Calculated properties

Task: estimate the DFT-PBEsol result for the Ba-Pd-Ga compound BaPd₅Ga₂ in Immm, No. 71.
Answer: density of states within about 0.4 eV of the Fermi energy 0.323 states/eV per atom

Q: What does DFT-PBEsol give for NbMnFeAl in F-43m?
A: The density of states within about 0.4 eV of the Fermi energy is 0.925 states/eV per atom, the spin polarization around the Fermi energy is -53.34 % and the maximum spin magnetic moment on a single atom is 0.680 Bohr magnetons.

Q: What does DFT-PBEsol give for Ca substituting for La (site 1 of 2) in La2CoSi in R3m (1 in 14)?
A: The density of states within about 0.4 eV of the Fermi energy is 1.165 states/eV per atom.

Q: What does GAM give for Cd substituting for In (site 1 of 2) in Ag2In in P-62m (1 in 9) (remark: doubtful: the k-mesh, or the interpolation on it, may be too coarse)?
A: The density of states within about 0.4 eV of the Fermi energy is 0.251 states/eV per atom.

Q: What does DFT-PBEsol give for a neutral N-on-C antisite defect (N(C)) in HfZr₃CN₃ in Pm3̄m, No. 221 (calculated in a cell of 32 atoms)?
A: The density of states within about 0.4 eV of the Fermi energy is 0.306 states/eV per atom.

Q: What does DFT-PBEsol give for HfScZr6Sb4P4 in Cm?
A: The density of states within about 0.4 eV of the Fermi energy is 0.402 states/eV per atom and the ΔE_mix vs. P3m1 HfZr₃Sb₂P₂ and P3m1 ScZr₃Sb₂P₂ is -3.036 meV per atom.

Q: What does HISS give for a neutral Ag-on-Ga antisite defect (Ag(Ga)) in Sr-Ag-Ga-Sn compound SrAg₂GaSn in Imm2, No. 44 (calculated in a cell of 25 atoms)?
A: The density of states within about 0.4 eV of the Fermi energy is 0.334 states/eV per atom.

Task: estimate the DFT (r2SCAN) result for a neutral In-on-Ru antisite defect (In(Ru)) (next to 4 In, 6 Ru and 4 Zr) in Zr-Ru-In compound Zr₂Ru₃In in P4/mmm, No. 123 (calculated in a cell of 24 atoms).
Answer: density of states within about 0.4 eV of the Fermi energy 0.300 states/eV per atom

Task: estimate the r2SCAN+SOC result for CaAgGe2 in Pnma.
Answer: density of states within about 0.4 eV of the Fermi energy 0.241 states/eV per atom

Q: What does DFT (r2SCAN) give for Ir3Rh5Co8 in P3m1?
A: The density of states within about 0.4 eV of the Fermi energy is 0.964 states/eV per atom, the spin polarization around the Fermi energy is -29.14 % and the maximum spin magnetic moment on a single atom is 2.134 Bohr magnetons.

Q: What does hybrid DFT (HSE06) give for the Cu-Ga-Al compound Cu₇GaAl₄ in P1̄, No. 2?
A: The density of states within about 0.4 eV of the Fermi energy is 0.179 states/eV per atom.

Q: What does DFT-PBEsol give for a W dopant on a Sc site (W(Sc)) in scandium niobium carbide (ScNbC₂) in P6₃/mmc, No. 194 (substituted fraction x = 1/8)?
A: The density of states within about 0.4 eV of the Fermi energy is 0.353 states/eV per atom.

Q: What does LDA+U give for a Nb dopant on a Pa site (Nb(Pa)) in protactinium oxide (PaO₂) in Fm3̄m, No. 225 (substituted fraction x = 1/8)?
A: The density of states within about 0.4 eV of the Fermi energy is 1.056 states/eV per atom.

Q: What does SOGGA give for a neutral Mg-on-Ge antisite defect (Mg(Ge)) in strontium magnesium zinc germanide (SrMgZn₂Ge₂) in P3̄m1, No. 164 (calculated in a cell of 24 atoms)?
A: The density of states within about 0.4 eV of the Fermi energy is 0.272 states/eV per atom.

Q: What does DFT-PBEsol give for a neutral Cu-on-Sc antisite defect (Cu(Sc)) in Sc-Cu-Zn-Al compound ScCu₄ZnAl₂ in P4/mmm, No. 123 (calculated in a cell of 32 atoms)?
A: The density of states within about 0.4 eV of the Fermi energy is 0.357 states/eV per atom.

Q: What does DFT-PBEsol give for a Li dopant on a Ga site (Li(Ga)) in calcium rhodium gallium germanide (CaRh₃GaGe) in P6̄m2, No. 187 (substituted fraction x = 1/6)?
A: The density of states within about 0.4 eV of the Fermi energy is 0.528 states/eV per atom.

Task: estimate the SG4 result for Sn₃Ge₅Si₄ in Pm, No. 6.
Answer: density of states within about 0.4 eV of the Fermi energy 0.101 states/eV per atom

Q: What does DFT (LDA) give for La4As3Se in P2/c?
A: The density of states within about 0.4 eV of the Fermi energy is 0.264 states/eV per atom.

Task: estimate the HSEsol result for a Ni dopant on a Pd site (Ni(Pd)) (next to 4 Pd and 8 V) in V-Pd compound V₂Pd₃ in I4/mmm, No. 139 (substituted fraction x = 1/15).
Answer: density of states within about 0.4 eV of the Fermi energy 0.677 states/eV per atom

Q: What does DFT (r2SCAN) give for Fe2CoPt3 in P4/mmm?
A: The density of states within about 0.4 eV of the Fermi energy is 0.670 states/eV per atom, the spin polarization around the Fermi energy is -57.37 % and the maximum spin magnetic moment on a single atom is 3.266 Bohr magnetons.

Q: What does DFT-PBEsol give for copper vanadium oxide (Cu₃V₂O₈) in P2₁/c, No. 14 (remark: not the ground state; doubtful: the moment doesn't fit the electron count, so bands are partly filled on this k-mesh)?
A: The density of states within about 0.4 eV of the Fermi energy is 0.276 states/eV per atom, the spin polarization around the Fermi energy is -24.56 % and the maximum spin magnetic moment on a single atom is 0.551 Bohr magnetons.

Q: What does hybrid DFT (HSE06) give for a neutral vacancy on the Ta sublattice (V(Ta)) in Ta-Ru-Pt compound TaRu₂Pt in P4/mmm, No. 123 (calculated in a cell of 32 atoms)?
A: The density of states within about 0.4 eV of the Fermi energy is 0.654 states/eV per atom.

Q: What does DFT (r2SCAN) give for Heusler MnCo2Si in Fm-3m?
A: The density of states within about 0.4 eV of the Fermi energy is 0.303 states/eV per atom, the spin polarization around the Fermi energy is 86.08 % and the maximum spin magnetic moment on a single atom is 3.149 Bohr magnetons.
Measurements on MnCo2Si (Fm-3m) find an ordered moment of 3.6 μB (L21, for Mn).

Task: estimate the r2SCAN+rVV10 result for a Mn dopant on a Ni site (Mn(Ni)) in Ni-Ag-Cu-Al compound NiAgCu₂Al₆ in P3m1, No. 156 (substituted fraction x = 1/4).
Answer: density of states within about 0.4 eV of the Fermi energy 0.219 states/eV per atom